DFT results

Task: estimate the HSE06 result for the F_{O}–B_{Mg} center in magnesium oxide (MgO) (remark: B_Mg–F_O can rearrange into a lower defect).
Answer: trap level E_t − E_v (2+/+) 5.20 eV, trap depth E_c − E_t (2+/+) 1.34 eV, trap level E_t − E_v (+/0) 5.53 eV, trap depth E_c − E_t (+/0) 1.01 eV, trap level E_t − E_v (0/−) 6.18 eV and trap depth E_c − E_t (0/−) 0.36 eV

Q: What does HSE06 give for O vacancy in YAlTeO6 [P-31c] (remark: further charges may be stable)?
A: The trap level E_t − E_v (2+/+) is 2.24 eV, the trap depth E_c − E_t (2+/+) is 3.39 eV, the trap level E_t − E_v (+/0) is 2.37 eV and the trap depth E_c − E_t (+/0) is 3.27 eV.